Simulation summary

formula & space group & system & method & remark & result \\
\hline
rock-salt TiC & Fm-3m, #225 & Y on the Ti site (YTi) & RPBE & not checked against measurements & isotropic elastic dipole (positive for lattice expansion) 16.4 eV \\
InP & - & Re on the In site (ReIn), global-minimum configuration found for each charge state & DD-r²SCAN & - & principal value of the isotropic elastic dipole tensor, P, for q = +1 and E$_F$ = E$_{VBM}$ (positive = expansive) -5.1 eV \\
GaP & - & interstitial Ca (Ca$_{\mathrm{i}}$), lowest-energy structure on the migration pathway & hybrid DFT (HSE06) & not checked against measurements & principal value of the isotropic elastic dipole tensor, P, for q = +2 and E$_F$ = E$_{VBM}$ (positive = expansive) 14.6 eV \\
Ge & - & Se on a lattice site (SeGe), global-minimum configuration found for each charge state & DFT (r2SCAN) & - & diagonal component of the isotropic elastic dipole tensor, P$_{11}$ = P$_{22}$ = P$_{33}$ (charge state 0, positive for lattice expansion) 7.1 eV \\
AlAs & - & Ga on the Al site adjacent to a vacancy on the Al sublattice (GaAl–VAl), lowest-energy structure on the migration pathway & hybrid DFT (HSE06) & a rival form or path lies close; not checked against measurements & principal value of the isotropic elastic dipole tensor, P, for q = -3 and E$_F$ = E$_{VBM}$ (positive = expansive) -4.4 eV \\
CdTe & - & Co on the Cd site (CoCd), global-minimum configuration found for each charge state & DFT (r2SCAN) & not checked against measurements & diagonal component of the isotropic elastic dipole tensor, P$_{11}$ = P$_{22}$ = P$_{33}$ (charge state 0, positive for lattice expansion) -4.8 eV \\
GaAs & - & S on the As site adjacent to Zn on the Ga site (SAs–ZnGa), global-minimum configuration found for each charge state & hybrid DFT (HSE06) & - & diagonal component of the isotropic elastic dipole tensor, P$_{11}$ = P$_{22}$ = P$_{33}$ (charge state 0, positive for lattice expansion) -2.0 eV \\
zinc-blende Si$_{0.5}$Ge$_{0.5}$ & - & Tc on the Si site (TcSi), ordered alloy, ground-state structure in each charge state & hybrid DFT (HSE06) & not checked against measurements & principal value of the isotropic elastic dipole tensor, P, for q = +1 and E$_F$ = E$_{VBM}$ (positive = expansive) 2.4 eV \\